Calculated properties

Q: What does r²SCAN give for MgHfAu6 [C2/m]?
A: The mean Bader basin volume (Mg) is 5.7 Å³, the mean Bader basin volume (Hf) is 12.7 Å³ and the mean Bader basin volume (Au) is 20.5 Å³.